DFT results

Within r2SCAN, La6CuAuAl6Si4 (space group P-62m) is found to have a volume of 22.4 Å³ per atom.